Computed values

Ni<sub>4</sub>Al intermetallic (space group #74) by PET-OMat-S (machine-learned potential) → volume 11.3 Å^3/atom
LaIr4Ge6 (space group I-42m), (001) surface, 4.5 Å film by r2SCAN → near-Fermi-level density of states (DOS, window half-width ≈ 0.2 eV) 0.446 states/eV per atom
Ga<sub>5</sub>AlP<sub>3</sub>As<sub>3</sub> (space group #156) by HSE06 → calculated largest gap near E<sub>F</sub> 1.745 eV, calculated HOMO-LUMO energy gap ΔE<sub>HL</sub> 1.745 eV
ScIrSn intermetallic (space group #129), Sc-site Zr, 1 of 8 replaced by rev-vdW-DF2 (remark: doubtful: the average over energy may be far from the value at the Fermi level itself, and can even change the other way) → near-Fermi-level density of states (DOS, window half-width ≈ 0.4 eV) 0.446 states/eV per atom